Calculated properties

## hydroxylated α-Al2O3(1-102) substrate with 4.1 × 10¹⁴ terminal and 4.1 × 10¹⁴ bridging OH groups per cm², surface O atom (bonded to H and Al, and to Si of the adsorbate; accepting an H bond from O, donating an H bond to Cl; 0.2 Å above the adsorbate-free surface's top heavy atom) beside reacted SiMe3Cl (split into C3H9Si (on O) and Cl (on Al)), adsorption density 0.82 nm⁻²
r2SCAN ΔSCF on r2SCAN+rVV10 geometries results
remark: its lab check passed, but had no case like this; other products may be lower
core-level O 1s binding energy (from the vacuum level of the adsorbate-free surface, calibrated to one measured line): 537.90 eV
core-level O 1s binding-energy shift (relative to the substrate's own line): 2.08 eV
initial-state part of the O 1s shift (relative to the substrate's own line): 1.71 eV
final-state (screening) part of the O 1s shift (relative to the substrate's own line): 0.37 eV

## am-InGaZnO4 with a surface OH concentration of 6.9 per nm², surface O atom (bonded to Zn and 2 Ga, and to Ta of the adsorbate; 0.6 Å below the adsorbate-free surface's top heavy atom) beside the adsorbed product of the step O-H* + O-Ta(NtBu)(NEt2)2* → (O)2Ta(NtBu)(NEt2)* + HNEt2 (earlier: Ta(NtBu)(NEt2)3 binds at O-H and loses NEt2 as HNEt2), adsorption density 0.86 nm⁻²
PBEsol ΔSCF on r2SCAN+rVV10 geometries results
remark: its lab check passed, but had no case like this; one small patch, and a learned potential made the glass; the surface is metastable, as it has a lower form; the product may have lower forms
core-level O 1s binding energy (from the vacuum level of the adsorbate-free surface, calibrated to one measured line): 535.16 eV
core-level O 1s binding-energy shift (relative to the substrate's own line): 0.51 eV

## α-cristobalite SiO2(101) with 4.9 single silanols per nm², surface O atom (bonded to Si, and to Fe of the adsorbate; 0.3 Å below the adsorbate-free surface's top heavy atom) beside the adsorbed product of the step O-Fe(C5H5)* + HCOOH → O-Fe(O2CH)* + CpH (earlier: FeCp2 binds at O-H and loses Cp as CpH), coverage 0.61 per nm²
HSE06 ΔSCF on r2SCAN+rVV10 geometries results
remark: its lab check passed, but had no case like this; the product may have lower forms; less sure, as electrons probably drifted into a level that the hole pulls down
core-level O 1s binding energy (from the vacuum level of the adsorbate-free surface, calibrated to one measured line): 536.40 eV
core-level O 1s binding-energy shift (relative to the substrate's own line): -1.55 eV

## hydroxylated monoclinic HfO2(-111), with 2.3 terminal OH, 2.3 bridging OH and 2.3 H2O per nm², O atom (bonded to H and C; accepting an H bond from O, donating 2 H bonds to O) of intact adsorbed acetylacetone (enol), coverage 0.76 per nm²
PBEsol ΔSCF on r2SCAN+rVV10 geometries results
remark: its lab check passed, but had no case like this; at best metastable, as a reacted form is lower
core-level O 1s binding energy (from the vacuum level of the adsorbate-free surface, calibrated to one measured line): 539.10 eV
core-level O 1s binding-energy shift (relative to the substrate's own line): 4.22 eV

## hydroxylated wurtzite ZnO(0001), with 5.6 bridging OH per nm², O atom (in HO2; bonded to O, and to 2 Zn of the surface) of the adsorbed product of the step OH* + H2O2 → OOH* + H2O, coverage 0.92 per nm²
r2SCAN ΔSCF on r2SCAN+rVV10 geometries results
remark: the slab has an unscreened polarization field; the slab's own field lowers the top's lines by roughly 0.2 eV against the substrate's; the product may have lower forms; less sure, as electrons probably drifted into a level that the hole pulls down
core-level O 1s binding energy (from the vacuum level of the adsorbate-free surface, calibrated to one measured line): 534.71 eV
core-level O 1s binding-energy shift (relative to the substrate's own line): 1.43 eV